{"compound": "NaAu2", "space_group": "Fd-3m", "method": "DFT-r2SCAN", "Drude plasma frequency [eV]": 5.79, "RMS Fermi velocity [×10⁵ m/s]": 10.3, "ρ_0λ product [×10⁻¹⁶ Ω m²]": 15.3}
{"compound": "tetragonal Al1 Pd3 Si4 Sr2", "space_group": "P-4m2", "method": "DFT-r2SCAN", "Drude plasma frequency [eV]": 4.84, "RMS Fermi velocity [×10⁵ m/s]": 7.01, "ρ_0λ product [×10⁻¹⁶ Ω m²]": 15.1, "minimum plasma energy ħω_p [eV]": 3.19, "maximum plasma energy ħω_p [eV]": 5.48, "product of resistivity and electron mean free path along the most favourable axis [×10⁻¹⁶ Ω m²]": 12.0}
{"compound": "ZrIrPdGa", "space_group": "F-43m", "method": "DFT-r2SCAN", "Drude plasma frequency [eV]": 4.67, "RMS Fermi velocity [×10⁵ m/s]": 5.23, "ρ_0λ product [×10⁻¹⁶ Ω m²]": 12.3}
{"compound": "hexagonal B1 La1 Pt2", "space_group": "P6222", "method": "DFT-r2SCAN", "Drude plasma frequency [eV]": 2.70, "RMS Fermi velocity [×10⁵ m/s]": 4.32, "ρ_0λ product [×10⁻¹⁶ Ω m²]": 29.8, "minimum plasma energy ħω_p [eV]": 2.44, "maximum plasma energy ħω_p [eV]": 3.16, "product of resistivity and electron mean free path along the most favourable axis [×10⁻¹⁶ Ω m²]": 22.1}
{"compound": "monoclinic Ca3 Ni2 Sn3", "space_group": "C2/m", "method": "DFT-r2SCAN", "Drude plasma frequency [eV]": 3.65, "RMS Fermi velocity [×10⁵ m/s]": 4.60, "ρ_0λ product [×10⁻¹⁶ Ω m²]": 18.7, "minimum plasma energy ħω_p [eV]": 2.74, "maximum plasma energy ħω_p [eV]": 4.15, "product of resistivity and electron mean free path along the most favourable axis [×10⁻¹⁶ Ω m²]": 15.3}
{"compound": "orthorhombic Ag6 Ba1 Pd6", "space_group": "Immm", "method": "DFT-r2SCAN", "Drude plasma frequency [eV]": 4.11, "RMS Fermi velocity [×10⁵ m/s]": 5.91, "ρ_0λ product [×10⁻¹⁶ Ω m²]": 18.1, "minimum plasma energy ħω_p [eV]": 3.68, "maximum plasma energy ħω_p [eV]": 4.44, "product of resistivity and electron mean free path along the most favourable axis [×10⁻¹⁶ Ω m²]": 15.4}
{"compound": "tetragonal Au2 Ca1 Y2", "space_group": "P4/mbm", "method": "DFT-r2SCAN", "Drude plasma frequency [eV]": 2.86, "RMS Fermi velocity [×10⁵ m/s]": 2.91, "ρ_0λ product [×10⁻¹⁶ Ω m²]": 19.1, "minimum plasma energy ħω_p [eV]": 2.71, "maximum plasma energy ħω_p [eV]": 3.13, "product of resistivity and electron mean free path along the most favourable axis [×10⁻¹⁶ Ω m²]": 17.5}
{"compound": "monoclinic Pu3 Rb2 Se6", "space_group": "C2/m", "method": "r2SCAN+rVV10", "Drude plasma frequency [eV]": 0.37, "RMS Fermi velocity [×10⁵ m/s]": 0.63, "ρ_0λ product [×10⁻¹⁶ Ω m²]": 312, "minimum plasma energy ħω_p [eV]": 0.03, "maximum plasma energy ħω_p [eV]": 0.54, "product of resistivity and electron mean free path along the most favourable axis [×10⁻¹⁶ Ω m²]": 160}
{"compound": "orthorhombic Al7 Ni5 Y1", "space_group": "Imm2", "method": "DFT-r2SCAN", "Drude plasma frequency [eV]": 2.66, "RMS Fermi velocity [×10⁵ m/s]": 3.46, "ρ_0λ product [×10⁻¹⁶ Ω m²]": 27.2, "minimum plasma energy ħω_p [eV]": 2.09, "maximum plasma energy ħω_p [eV]": 3.51, "product of resistivity and electron mean free path along the most favourable axis [×10⁻¹⁶ Ω m²]": 17.6}
{"compound": "Sr3In3Ga8", "space_group": "Immm", "method": "DFT-r2SCAN", "Drude plasma frequency [eV]": 4.29, "RMS Fermi velocity [×10⁵ m/s]": 7.14, "ρ_0λ product [×10⁻¹⁶ Ω m²]": 20.6, "minimum plasma energy ħω_p [eV]": 3.30, "maximum plasma energy ħω_p [eV]": 4.87, "product of resistivity and electron mean free path along the most favourable axis [×10⁻¹⁶ Ω m²]": 17.7}
{"compound": "monoclinic B8 Ir4 Nb3 V5", "space_group": "Pm", "method": "DFT-r2SCAN", "Drude plasma frequency [eV]": 3.30, "RMS Fermi velocity [×10⁵ m/s]": 3.02, "ρ_0λ product [×10⁻¹⁶ Ω m²]": 14.8, "minimum plasma energy ħω_p [eV]": 2.30, "maximum plasma energy ħω_p [eV]": 3.94, "product of resistivity and electron mean free path along the most favourable axis [×10⁻¹⁶ Ω m²]": 10.5}
{"compound": "cubic Co6 Ge2 Zr3", "space_group": "Im-3m", "method": "DFT-r2SCAN", "Drude plasma frequency [eV]": 2.07, "RMS Fermi velocity [×10⁵ m/s]": 1.73, "ρ_0λ product [×10⁻¹⁶ Ω m²]": 25.3, "degree of transport spin polarisation [%]": 27}
{"compound": "tetragonal Ge1 Ni1 Rh1 Zn1", "space_group": "I-4m2", "method": "DFT-r2SCAN", "Drude plasma frequency [eV]": 6.04, "RMS Fermi velocity [×10⁵ m/s]": 7.08, "ρ_0λ product [×10⁻¹⁶ Ω m²]": 10.4, "minimum plasma energy ħω_p [eV]": 4.89, "maximum plasma energy ħω_p [eV]": 7.84, "product of resistivity and electron mean free path along the most favourable axis [×10⁻¹⁶ Ω m²]": 6.34}
{"compound": "tetragonal Ga1 Pt4 Si3 Sr2", "space_group": "P-4m2", "method": "DFT-r2SCAN", "Drude plasma frequency [eV]": 4.54, "RMS Fermi velocity [×10⁵ m/s]": 5.40, "ρ_0λ product [×10⁻¹⁶ Ω m²]": 13.5, "minimum plasma energy ħω_p [eV]": 3.03, "maximum plasma energy ħω_p [eV]": 5.13, "product of resistivity and electron mean free path along the most favourable axis [×10⁻¹⁶ Ω m²]": 10.5}
{"compound": "tetragonal Fe2 Ir1 Ni9", "space_group": "P4/mmm", "method": "DFT-r2SCAN", "Drude plasma frequency [eV]": 5.31, "RMS Fermi velocity [×10⁵ m/s]": 3.67, "ρ_0λ product [×10⁻¹⁶ Ω m²]": 9.39, "minimum plasma energy ħω_p [eV]": 5.14, "maximum plasma energy ħω_p [eV]": 5.40, "product of resistivity and electron mean free path along the most favourable axis [×10⁻¹⁶ Ω m²]": 8.79}
{"compound": "tetragonal Au2 Ba3 Zn1", "space_group": "P4/mmm", "method": "DFT-r2SCAN", "Drude plasma frequency [eV]": 4.10, "RMS Fermi velocity [×10⁵ m/s]": 4.87, "ρ_0λ product [×10⁻¹⁶ Ω m²]": 15.4, "minimum plasma energy ħω_p [eV]": 4.01, "maximum plasma energy ħω_p [eV]": 4.27, "product of resistivity and electron mean free path along the most favourable axis [×10⁻¹⁶ Ω m²]": 14.8}
{"compound": "triclinic Cu13 P2", "space_group": "P-1", "method": "DFT-r2SCAN", "Drude plasma frequency [eV]": 3.69, "RMS Fermi velocity [×10⁵ m/s]": 5.25, "ρ_0λ product [×10⁻¹⁶ Ω m²]": 20.7, "minimum plasma energy ħω_p [eV]": 3.15, "maximum plasma energy ħω_p [eV]": 4.32, "product of resistivity and electron mean free path along the most favourable axis [×10⁻¹⁶ Ω m²]": 15.7}
{"compound": "tetragonal La2 Mg17 Ru4", "space_group": "I-42m", "method": "DFT-r2SCAN", "Drude plasma frequency [eV]": 2.21, "RMS Fermi velocity [×10⁵ m/s]": 2.93, "ρ_0λ product [×10⁻¹⁶ Ω m²]": 32.4, "minimum plasma energy ħω_p [eV]": 2.21, "maximum plasma energy ħω_p [eV]": 2.22, "product of resistivity and electron mean free path along the most favourable axis [×10⁻¹⁶ Ω m²]": 30.6}
{"compound": "monoclinic Ge1 La2 Pd6", "space_group": "C2/m", "method": "DFT-r2SCAN", "Drude plasma frequency [eV]": 3.32, "RMS Fermi velocity [×10⁵ m/s]": 3.82, "ρ_0λ product [×10⁻¹⁶ Ω m²]": 18.8, "minimum plasma energy ħω_p [eV]": 2.95, "maximum plasma energy ħω_p [eV]": 3.71, "product of resistivity and electron mean free path along the most favourable axis [×10⁻¹⁶ Ω m²]": 15.1}
{"compound": "orthorhombic Al1 Ge1 Ta1", "space_group": "Fdd2", "method": "DFT-r2SCAN", "Drude plasma frequency [eV]": 4.37, "RMS Fermi velocity [×10⁵ m/s]": 6.42, "ρ_0λ product [×10⁻¹⁶ Ω m²]": 17.7, "minimum plasma energy ħω_p [eV]": 4.31, "maximum plasma energy ħω_p [eV]": 4.40, "product of resistivity and electron mean free path along the most favourable axis [×10⁻¹⁶ Ω m²]": 16.9}
{"compound": "tetragonal Mn2 N6 Y3", "space_group": "I4/mmm", "method": "DFT-r2SCAN", "Drude plasma frequency [eV]": 3.26, "RMS Fermi velocity [×10⁵ m/s]": 4.42, "ρ_0λ product [×10⁻¹⁶ Ω m²]": 21.9, "minimum plasma energy ħω_p [eV]": 0.25, "maximum plasma energy ħω_p [eV]": 3.99, "product of resistivity and electron mean free path along the most favourable axis [×10⁻¹⁶ Ω m²]": 14.6}
{"compound": "Ca2Au5Ga3", "space_group": "Cmc21", "method": "DFT-r2SCAN", "Drude plasma frequency [eV]": 3.69, "RMS Fermi velocity [×10⁵ m/s]": 5.33, "ρ_0λ product [×10⁻¹⁶ Ω m²]": 20.7, "minimum plasma energy ħω_p [eV]": 2.55, "maximum plasma energy ħω_p [eV]": 4.50, "product of resistivity and electron mean free path along the most favourable axis [×10⁻¹⁶ Ω m²]": 14.4}
{"compound": "Hf3Ga", "space_group": "Pm-3m", "method": "DFT-r2SCAN", "Drude plasma frequency [eV]": 3.97, "RMS Fermi velocity [×10⁵ m/s]": 4.14, "ρ_0λ product [×10⁻¹⁶ Ω m²]": 13.2}
{"compound": "YAg3Al2", "space_group": "Cmmm", "method": "DFT-r2SCAN", "Drude plasma frequency [eV]": 5.31, "RMS Fermi velocity [×10⁵ m/s]": 7.45, "ρ_0λ product [×10⁻¹⁶ Ω m²]": 13.8, "minimum plasma energy ħω_p [eV]": 5.02, "maximum plasma energy ħω_p [eV]": 5.65, "product of resistivity and electron mean free path along the most favourable axis [×10⁻¹⁶ Ω m²]": 12.6}
{"compound": "monoclinic C6 Ti5 V1", "space_group": "C2/m", "method": "DFT-r2SCAN", "Drude plasma frequency [eV]": 4.23, "RMS Fermi velocity [×10⁵ m/s]": 5.52, "ρ_0λ product [×10⁻¹⁶ Ω m²]": 15.4, "minimum plasma energy ħω_p [eV]": 4.11, "maximum plasma energy ħω_p [eV]": 4.32, "product of resistivity and electron mean free path along the most favourable axis [×10⁻¹⁶ Ω m²]": 14.7}
{"compound": "tetragonal Cs1 Te4 Yb1", "space_group": "P4/nbm", "method": "r2SCAN+rVV10", "Drude plasma frequency [eV]": 1.42, "RMS Fermi velocity [×10⁵ m/s]": 1.96, "ρ_0λ product [×10⁻¹⁶ Ω m²]": 80.6, "minimum plasma energy ħω_p [eV]": 0.05, "maximum plasma energy ħω_p [eV]": 1.74, "product of resistivity and electron mean free path along the most favourable axis [×10⁻¹⁶ Ω m²]": 53.8}
{"compound": "tetragonal Ag4 Al2 La1", "space_group": "I4/mmm", "method": "DFT-r2SCAN", "Drude plasma frequency [eV]": 4.59, "RMS Fermi velocity [×10⁵ m/s]": 6.21, "ρ_0λ product [×10⁻¹⁶ Ω m²]": 15.6, "minimum plasma energy ħω_p [eV]": 4.51, "maximum plasma energy ħω_p [eV]": 4.74, "product of resistivity and electron mean free path along the most favourable axis [×10⁻¹⁶ Ω m²]": 14.4}
{"compound": "orthorhombic Fe1 Mn3", "space_group": "Cmmm", "method": "DFT-r2SCAN", "Drude plasma frequency [eV]": 3.14, "RMS Fermi velocity [×10⁵ m/s]": 2.86, "ρ_0λ product [×10⁻¹⁶ Ω m²]": 15.8, "minimum plasma energy ħω_p [eV]": 2.53, "maximum plasma energy ħω_p [eV]": 3.90, "product of resistivity and electron mean free path along the most favourable axis [×10⁻¹⁶ Ω m²]": 9.15}
{"compound": "tetragonal Pd12 Sc3 Zn1", "space_group": "P4/mmm", "method": "DFT-r2SCAN", "Drude plasma frequency [eV]": 3.94, "RMS Fermi velocity [×10⁵ m/s]": 3.58, "ρ_0λ product [×10⁻¹⁶ Ω m²]": 13.3, "minimum plasma energy ħω_p [eV]": 2.85, "maximum plasma energy ħω_p [eV]": 4.38, "product of resistivity and electron mean free path along the most favourable axis [×10⁻¹⁶ Ω m²]": 11.1}
{"compound": "Mg3In13", "space_group": "Amm2", "method": "DFT-r2SCAN", "Drude plasma frequency [eV]": 6.56, "RMS Fermi velocity [×10⁵ m/s]": 10.5, "ρ_0λ product [×10⁻¹⁶ Ω m²]": 12.9, "minimum plasma energy ħω_p [eV]": 6.40, "maximum plasma energy ħω_p [eV]": 6.72, "product of resistivity and electron mean free path along the most favourable axis [×10⁻¹⁶ Ω m²]": 12.5}
{"compound": "orthorhombic Ag1 Al2 Si1 Sr1", "space_group": "Imm2", "method": "DFT-r2SCAN", "Drude plasma frequency [eV]": 4.33, "RMS Fermi velocity [×10⁵ m/s]": 8.30, "ρ_0λ product [×10⁻¹⁶ Ω m²]": 22.8, "minimum plasma energy ħω_p [eV]": 2.99, "maximum plasma energy ħω_p [eV]": 5.17, "product of resistivity and electron mean free path along the most favourable axis [×10⁻¹⁶ Ω m²]": 16.5}
{"compound": "hexagonal Au1 C3 V4", "space_group": "P63/mmc", "method": "DFT-r2SCAN", "Drude plasma frequency [eV]": 2.91, "RMS Fermi velocity [×10⁵ m/s]": 2.38, "ρ_0λ product [×10⁻¹⁶ Ω m²]": 15.7, "minimum plasma energy ħω_p [eV]": 2.14, "maximum plasma energy ħω_p [eV]": 3.23, "product of resistivity and electron mean free path along the most favourable axis [×10⁻¹⁶ Ω m²]": 13.0}